DFT results

Crystal & Space group & Case & Functional & Remark & E$_{vac}$ − E$_{F}$ [eV] \\
\hline
OsAl & - & (110)-oriented film, approximately 11 Å thick, with Fe on the outermost Os sites & PBEsol+SOC & - & 4.73 \\
Ru4Ir4Co & I4/mmm & (110) surface, 11.3 Å film & r2SCAN meta-GGA & - & 5.27 \\
BaZnInGa$_{2}$ & #44 & (100) face, film 11.3 angstroms in thickness & HSE06 hybrid DFT & - & 3.45 \\
TiNb7 & I4/mmm & (100) surface, 6.9 Å film & HSE06 hybrid DFT & - & 4.79 \\
HfZrMoZn & F-43m & (110) surface, 7.0 Å film & r2SCAN meta-GGA & - & 4.32 \\
TaSnS$_{4}$ & #12 & 2D slab, number of layers: 1 & mBEEF & doubtful & 5.87 \\
HfPtZn & #63 & (100) face, film 6.5 angstroms in thickness & DFT (PBEsol) & - & 4.57 \\
La$_{2}$PtSn$_{2}$ & #12 & (010) face, film 9.3 angstroms in thickness & r2SCAN meta-GGA & - & 3.48 \\
Sc$_{4}$Rh$_{2}$NiGa & #166 & (10$\bar{1}$0) face, film 5.2 angstroms in thickness & r2SCAN meta-GGA & - & 3.37 \\
CoNi3Cu2 & P3m1 & (11-20) surface, 6.2 Å film & r2SCAN meta-GGA & - & 4.42 \\
Hf5MnFe4 & P4/mmm & (110) surface, 4.4 Å film & HSE06 hybrid DFT & - & 4.02 \\
Nb4GaC2P & P-6m2 & (11-20) surface, 4.8 Å film & DFT (PBEsol) & - & 3.88 \\